First-principles data

Compound, Case, Functional, Remark, +1/0 CTL referenced to the 4H-SiC VBM [eV]
C dangling bond (backed by three Si) with added NH2 near the interface of SiO2 on the polar faces of 4H-SiC, "0.9 Å deep in 4H-SiC, interface 2, C-face (0001̄) 4H-SiC/SiO₂", TASK, one site in one model; a lower structure may be missing; the same calculation in HSE06 missed its lab check, 0.33